Computed values

Q: What does SG4 give for SnSTe (I2₁2₁2₁) (-3% strain applied along the [100] axis) (remark: without LO-TO splitting)?
A: The highest-frequency Γ mode without LO–TO splitting is 315 cm^-1.

Task: estimate the revTPSS result for PbCdAg₂S₂Se₂ (Fmm2).
Answer: density of states N(E) averaged over approximately E_F ± 0.2 eV 0.126 states/eV per atom

Task: estimate the r²SCAN+rVV10 result for CoSrSi (P4/nmm).
Answer: heat of formation -0.4 eV atom⁻¹

Q: What does LDA give for Cd4Zn4S5Se3 (P3m1)?
A: The volume per atom is 23 Å³/atom.

Q: What does r²SCAN give for Zn₄BeS₄Te (R3m) (-1.2% strain applied along the [112̄0] axis)?
A: The theoretical band gap is 0.7 eV.

Task: estimate the EAM (force field) result for Pt5Cu (P-62m).
Answer: wavenumber of the lowest-lying optical phonon at the Brillouin zone centre (negative if imaginary) 75.35 cm^-1

Q: What does r²SCAN give for K₂SCl₄Br₂ (I4/m)?
A: The heat of formation is -1.1 eV atom⁻¹.

Task: estimate the r²SCAN result for Al3BN4 (P-43m).
Answer: volume per atom 9 Å³/atom